1. triclinic Zr7TiNb8O24N8 [P1]: HSE06 calculated SOC-corrected band gap 3.16 eV, ρ_calc 6.06 g/cm3, energy above the convex hull of competing phases 15 meV per atom
2. rhombohedral Rb7Na3Er4(IO3)F21 [R3]: HSE06 (remark: 4f levels left out) calculated min. direct gap 6.38 eV
3. hexagonal K3W2Cl9 [P63/m]: r2SCAN+U+rVV10 ρ_calc 3.64 g/cm3, energy above the convex hull of competing phases -17 meV per atom
4. monoclinic TiWMoO8 [P21]: DD-r2SCANH with spin-orbit coupling difference between the lowest direct and fundamental band gaps (E_dir − E_g) in DD-r2SCANH 0.02 eV